CSe2 in P42/mnm, started as P41212 | rVV10 | relative total energy (Pbcn phase taken as zero) 7.61 meV atom⁻¹
fluorite-type SnO2 in Fm-3m | r2SCAN | relative total energy (Pbcn phase taken as zero) 260.8 meV atom⁻¹
rutile-type ZrO<sub>2</sub> | PBEsol | relative total energy (Pbcn phase taken as zero) 22.22 meV atom⁻¹
fluorite TiO<sub>2</sub> | PBEsol+U (remark: doubtful: it includes the strain energy of another functional's geometry) | relative total energy (Pbcn phase taken as zero) 210.4 meV atom⁻¹
CO<sub>2</sub> in P4<sub>2</sub>/mnm, initialized in the P42/mnm phase | r2SCAN (remark: doubtful: it includes the strain energy of another functional's geometry) | relative total energy (Pbcn phase taken as zero) -3.56 meV atom⁻¹